Calculated properties

Within RPBE, B in an interstitial position in Ir (in the lowest form on its migration path) (remark: the same calculation in PBEsol missed its lab check) is found to have a diagonal component of the isotropic elastic dipole tensor, P<sub>11</sub> = P<sub>22</sub> = P<sub>33</sub> (positive for lattice expansion) of 18.7 eV. Within r2SCAN+rVV10//rev-vdW-DF2, cyclo[CCHCHCHCHCH] adsorbed on Mo/Si-terminated tetragonal MoSi2(110) (remark: the same calculation in rev-vdW-DF2 missed its lab check) is found to have a formation energy ΔE<sub>f</sub> with respect to gaseous CH<sub>4</sub> and H<sub>2</sub> of 6.82 eV.